Lu2Sc2CS3 (Cmmm) / revTPSS / density of states within about 0.4 eV of the Fermi level 0.297 states/eV per atom
Sc2MoMn (P4mm, No. 99) / PET-OMat-S (machine-learned potential) / lowest optical phonon at the zone centre (negative if imaginary) 118.6 cm⁻¹